Simulation summary

| crystal | system | method | remark | result |
|---|---|---|---|---|
| monoclinic HfO2(001) between TaN(001) electrodes | model's 2 Hf atoms bonded to four O and one N in the monoclinic HfO2(001) in a stack | PBEsol on r2SCAN geometries | atoms' shifts narrowly missed their lab check; one small model of the interface; the stack has a lower, rebuilt form; the shift's zero is unsure by a few tenths of an eV; the frozen core made Hf's shifts 21% too large in test molecules | mean initial-state Hf 4f binding-energy shift (relative to the mean line 3 to 5.5 Å from the metal in the monoclinic HfO2(001)) -0.05 eV; lowest initial-state Hf 4f binding-energy shift (relative to the mean line 3 to 5.5 Å from the metal in the monoclinic HfO2(001)) -0.22 eV; highest initial-state Hf 4f binding-energy shift (relative to the mean line 3 to 5.5 Å from the metal in the monoclinic HfO2(001)) 0.12 eV |
| HfO2 on Ge(001) | model's 16 Hf atoms bonded to six O in the amorphous HfO2 in a stack | PBEsol on HSE06 geometries | atoms' shifts narrowly missed their lab check; one small model of the interface; the frozen core made Hf's shifts 21% too large in test molecules | mean initial-state Hf 4f binding-energy shift (relative to the mean line inside the amorphous HfO2) 0.01 eV; lowest initial-state Hf 4f binding-energy shift (relative to the mean line inside the amorphous HfO2) -0.52 eV; highest initial-state Hf 4f binding-energy shift (relative to the mean line inside the amorphous HfO2) 0.55 eV |
| amorphous HfO2 between Ti3AlC(001) electrodes | model's 13 Hf atoms bonded to six O in the amorphous HfO2 in a stack | PBEsol on r2SCAN geometries | atoms' shifts narrowly missed their lab check; one small model of the interface; the stack's own moments are left out; the shift's zero is unsure by a few tenths of an eV; the frozen core made Hf's shifts 21% too large in test molecules | mean initial-state Hf 4f binding-energy shift (relative to the mean line 3 to 5.5 Å from the metal in the amorphous HfO2) -0.12 eV; lowest initial-state Hf 4f binding-energy shift (relative to the mean line 3 to 5.5 Å from the metal in the amorphous HfO2) -0.54 eV; highest initial-state Hf 4f binding-energy shift (relative to the mean line 3 to 5.5 Å from the metal in the amorphous HfO2) 0.14 eV |
| orthorhombic HfO2(100) on amorphous SiO2 | model's 3 Hf atoms bonded to six O in the orthorhombic HfO2 in a stack | PBEsol on HSE06 geometries | atoms' shifts narrowly missed their lab check; one small model of the interface; the frozen core made Hf's shifts 21% too large in test molecules | mean initial-state Hf 4f binding-energy shift (relative to the mean line inside the orthorhombic HfO2) -0.03 eV; lowest initial-state Hf 4f binding-energy shift (relative to the mean line inside the orthorhombic HfO2) -0.38 eV; highest initial-state Hf 4f binding-energy shift (relative to the mean line inside the orthorhombic HfO2) 0.31 eV |